[the study of doping limits (r2SCAN, against HSE06's band edges)] CaGeO3 [P-1]: E_pin(p-type) − E_VBM = 1.74 eV
[DFT-r2SCAN] MnTi15S32 [Cm]: ΔH_f = -1.43 eV per atom